First-principles data

compound	system	functional	remark	shortest bond length Si-O [Å]	longest bond length Si-O [Å]	bond length Si-O (to the adsorbate) [Å]
amorphous SiO2 with 4.1 Si-CH3 per nm²	surface Si atom (bonded to 3 O, and to O of the adsorbate; 1.1 Å below the adsorbate-free surface's top heavy atom) beside reacted acetylacetone (enol) (turned into C6H11O2 (with CH3 from the slab, on Si)), coverage 0.69 per nm²	r2SCAN+rVV10	one small patch, and a learned potential made the glass; other products may be lower	1.62	1.64	1.61